Relaxed structures from a DFT study of Ga on Al's site next to Ge on Al's site in AlN (P63mc)

They can include metastable forms, forms that only their symmetry keeps from distorting, and reference structures, such as a clean host or a free molecule. Many lattices were held, and may come from another functional. Learned potentials proposed many of the starting structures, and made any amorphous part.

A supercell with the defect (78 Al, 1 Ga, 1 Ge and 80 N atoms, charge +1), relaxed in r2SCAN:
160
Lattice="-12.4285 0 0 6.2142 -5.3817 9.9579 -1.5536 13.4542 0" pbc="T T T"
Al -12.437 1.806 0.006
Al -9.316 1.807 0.008
Al -6.211 1.796 0.003
Al -3.107 1.794 0.002
Al -10.875 4.486 0.001
Al -7.766 4.487 0.001
Al -4.661 4.482 0
Al -1.554 4.487 0.001
Al -12.428 7.171 0.002
Al -9.32 7.169 0.002
Al -6.214 7.176 0
Al -3.108 7.173 0
Al -10.871 9.832 0.015
Al -7.764 9.864 0.005
Al -4.661 9.867 0
Al -1.561 9.856 0.007
Ga -12.455 12.573 0.027
Al -9.291 12.571 0.016
Al -6.21 12.559 0.003
Al -3.12 12.559 0.004
N -7.773 -0.901 1.898
N -4.663 -0.898 1.899
N -1.551 -0.899 1.9
N -9.322 1.792 1.902
N -6.217 1.789 1.9
N -3.106 1.791 1.901
N 0.003 1.791 1.902
N -10.875 4.485 1.9
N -7.769 4.484 1.901
N -4.661 4.481 1.904
N -1.552 4.484 1.901
N -9.322 7.178 1.9
N -6.216 7.177 1.903
N -3.106 7.176 1.903
N 0.002 7.18 1.9
N -10.875 9.873 1.897
N -7.769 9.868 1.9
N -4.661 9.868 1.9
N -1.552 9.868 1.901
N -10.871 -0.899 1.962
Al -10.874 0.908 2.51
Al -7.77 0.897 2.496
Al -4.66 0.896 2.489
Al -1.552 0.896 2.492
Al -9.323 3.589 2.491
Al -6.217 3.584 2.484
Al -3.104 3.584 2.484
Al 0.001 3.587 2.49
Al -10.875 6.278 2.489
Al -7.77 6.278 2.485
Al -4.661 6.277 2.474
Al -1.55 6.278 2.484
Al -9.32 8.97 2.492
Al -6.214 8.972 2.485
Al -3.107 8.972 2.485
Al -0.001 8.971 2.494
Al -10.868 11.656 2.518
Al -7.766 11.66 2.494
Al -4.661 11.662 2.49
Al -1.563 11.655 2.509
N -9.318 -1.795 4.405
N -6.215 -1.792 4.39
N -3.107 -1.792 4.389
N -0.002 -1.795 4.402
N -7.768 0.896 4.393
N -4.661 0.897 4.389
N -1.552 0.897 4.392
N 1.554 0.899 4.402
N -9.322 3.587 4.39
N -6.214 3.586 4.389
N -3.106 3.587 4.39
N 0 3.587 4.391
N -7.768 6.279 4.391
N -4.66 6.278 4.385
N -1.552 6.279 4.389
N 1.553 6.279 4.389
N -9.323 8.971 4.388
N -6.214 8.97 4.391
N -3.106 8.97 4.389
N 0.002 8.972 4.391
Al -4.66 4.48 4.935
Al -6.215 7.177 4.938
Al -3.104 7.177 4.936
Al -7.766 -0.896 4.988
Al -4.661 -0.897 4.979
Al -1.555 -0.895 4.983
Al 1.553 -0.896 4.987
Al -9.321 1.794 4.985
Al -6.214 1.79 4.976
Al -3.107 1.79 4.974
Al -0.001 1.794 4.985
Al -7.771 4.481 4.971
Al -1.55 4.483 4.973
Al 1.553 4.484 4.978
Al -9.325 7.178 4.971
Al 0.003 7.178 4.974
Al -7.772 9.869 4.974
Al -4.659 9.872 4.972
Al -1.551 9.867 4.981
Al 1.554 9.866 4.988
N -6.214 -3.593 6.872
N -3.104 -3.588 6.872
N -0.002 -3.596 6.881
N 3.108 -3.59 6.884
N -7.766 -0.897 6.884
N -4.661 -0.898 6.879
N -1.554 -0.897 6.882
N 1.553 -0.899 6.885
N -6.21 1.798 6.877
N -3.111 1.797 6.876
N -0.001 1.794 6.883
N 3.108 1.793 6.883
N -7.767 4.482 6.872
N -4.66 4.496 6.869
N -1.555 4.486 6.877
N 1.554 4.487 6.878
N -9.318 7.179 6.871
N -6.2 7.167 6.876
N -3.118 7.168 6.869
N -0.005 7.178 6.875
Al -6.215 -1.793 7.47
Al -3.107 -1.787 7.47
Al 0 -1.793 7.471
Al 3.108 -1.794 7.473
Al -7.768 0.896 7.471
Al -4.661 0.894 7.47
Al -1.552 0.896 7.47
Al 1.553 0.895 7.472
Al -6.238 3.574 7.474
Al -3.083 3.573 7.474
Al 0.005 3.585 7.47
Al 3.102 3.584 7.469
Al -7.795 6.262 7.464
Ge -4.657 6.275 7.461
Al -1.53 6.265 7.474
Al 1.553 6.28 7.466
Al -6.213 9.001 7.465
Al -3.109 8.996 7.476
Al 0.002 8.971 7.474
Al 3.106 8.971 7.472
N -4.658 -4.438 9.348
N -7.806 6.254 9.347
N -4.621 6.255 9.339
N -1.557 -4.488 9.366
N 1.553 -4.485 9.371
N 4.663 -4.486 9.37
N -6.215 -1.789 9.368
N -3.105 -1.79 9.368
N -0.001 -1.796 9.37
N 3.108 -1.794 9.372
N -4.66 0.899 9.368
N -1.553 0.898 9.369
N 1.552 0.896 9.374
N 4.662 0.9 9.37
N -6.213 3.592 9.365
N -3.105 3.586 9.365
N -0.001 3.589 9.369
N 3.105 3.585 9.369
N -1.553 6.279 9.364
N 1.549 6.279 9.364
